Calculated properties

Task: estimate the r²SCAN result for Ni2Ge (P63/mmc) (at 1.5 GPa).
Answer: volume 11 Å³/atom

Task: estimate the PBEsol result for TaNbC2 (P-6m2, no. 187) (at a pressure of 20 GPa).
Answer: density of states within about 0.2 eV of the Fermi level 0.412 states/eV per atom and mean Fermi velocity 6.327 10⁵ m/s

Task: estimate the PBE result for Ga4As2NSb (Pm, no. 6).
Answer: mean distance from the Ga site to its first shell of neighbours 2.296 Å

Q: What does MACE-MPA-0 (machine-learned potential) give for Ir2Cu3Al3 (P-6m2, no. 187) (at a pressure of 6 GPa)?
A: The volume is 14 Å³/atom.